Au2Zn2Al, (010) film, about 14 Å thick (on the ordered crystal's own axes) | DFT (r2SCAN) | work function 4.43 eV
Ge3Si (Pmc21, No. 26) | TPSS (remark: doubtful: the gap is so narrow that the bands may be crossed or inverted) | calculated smallest direct gap 0.157 eV
Nb2Mn3Ge (R-3m), Ta substituting for Nb, 25% Ta | PBEsol+DMFT | largest lasting moment of a d shell in the paramagnet 1.077 μB | largest instantaneous moment of a d shell 2.237 μB
Cd4S3Se (Cm, No. 8) | DFT (r2SCAN) | volume 26.3 Å³ per atom
Co3Sn2 (C2/m, No. 12) | DFT (PBEsol) (remark: doubtful: it relaxed to a cell whose proportions differ from the given one's by over 8%) | density of states within about 0.4 eV of the Fermi level 1.292 states/eV per atom | spin polarisation near the Fermi level -34.83 % | largest spin moment on one atom 0.455 μB
In2SnO5 (Cmcm) | hybrid DFT (HSE06) | volume 14.1 Å³ per atom
BaCoO2 (P3121) | DFT (PBEsol) | density of states within about 0.4 eV of the Fermi level 0.587 states/eV per atom | spin polarisation near the Fermi level -85.65 % | largest spin moment on one atom 2.273 μB
thortveitite-type indium digermanate (C2/m, No. 12), Li_{Ge}, 1 out of 6 | hybrid DFT (HSE06) | substitution energy 7.06 eV